Calculated properties

Measurements on Sb (R-3m) find a bulk modulus of 38.3 GPa (298 K). According to r2SCAN, rhombohedral Sb (space group R-3m) has a bulk modulus of 34 GPa.
At the r2SCAN level, ScReSi (space group Pnma) shows a bulk modulus of 182 GPa.
At the r2SCAN+rVV10 level, InGa3Te4 (space group P63mc) shows a bulk modulus of 25 GPa.
At the r2SCAN level, TiSb (space group Fm-3m) shows a bulk modulus of 86 GPa.
At the r2SCAN level, AuZnGa (space group F-43m) shows a bulk modulus of 98 GPa.
At the r2SCAN level, Zr6O (space group P-31m) shows a bulk modulus of 116 GPa.
At the r2SCAN level, Tb5Cu2Bi (space group I4/mcm) shows a bulk modulus of 61 GPa.
According to r2SCAN, YTh2 (space group P-6m2) has a bulk modulus of 50 GPa.
According to r2SCAN+rVV10, HfZr3N2 (space group P-3m1) has a bulk modulus of 167 GPa.
At the PBEsol level, ZrTaN (space group P4/nmm) shows a bulk modulus of 230 GPa.
At the r2SCAN level, BaPdP2O7 (space group P-1) shows a bulk modulus of 40 GPa.
According to r2SCAN+U, Ba8Ca8Mo7SeF56 (space group P1) has a bulk modulus of 49 GPa.
According to r2SCAN, Hf11TiO12N8 (space group Pmm2) has a bulk modulus of 192 GPa.
According to r2SCAN+rVV10, sodium carbodiimide (space group C2/m) has a bulk modulus of 50 GPa.
At the r2SCAN+U+rVV10 level, chromium oxide bromide (space group Pmmn) shows a bulk modulus of 49 GPa.
According to r2SCAN, Mg4Ga2N (space group I41/amd) has a bulk modulus of 74 GPa.
At the r2SCAN level, YRuGa3 (space group Pm-3m) shows a bulk modulus of 121 GPa.
At the r2SCAN+rVV10 level, BiAl(BO3)2 (space group C2) shows a bulk modulus of 33 GPa.
According to r2SCAN, KAlSe2 (space group I4/mcm) has a bulk modulus of 28 GPa.
According to PBEsol, Nb2Co3Ge (space group P63/mmc) has a bulk modulus of 243 GPa.
According to r2SCAN, UZrC2 (space group R-3m) has a bulk modulus of 167 GPa.
At the PBEsol level, ScHf3N (space group Pmn21) shows a bulk modulus of 123 GPa.
At the r2SCAN level, Sm8Pd7PbSb16 (space group I-4m2) shows a bulk modulus of 74 GPa.
At the r2SCAN level, Ti3W (space group P21/m) shows a bulk modulus of 137 GPa.